Simulation summary

Task: estimate the r2SCAN+rVV10 result for the etch step (*O)2SiF2 + H2O(g) → (*O)SiF2(OH) + *OH (H2O breaking the Si-O back bond) on amorphous SiO2 with an OH coverage of 4.1 nm⁻² (one Si at the site coordinated before the step to F at 1.58 and 1.58 Å and O at 1.59 and 1.61 Å, 1.45 nm² simulation cell) (remark: one patch of a glass that a learned potential made; one site of one small amorphous model; the reference surface relaxed to a lower form; the surface is metastable, as it has a lower form).
Answer: length of the Si–O bond formed in the reaction, in the product geometry 1.60 Å and length of the O–H bond formed in the reaction, in the product geometry 0.96 Å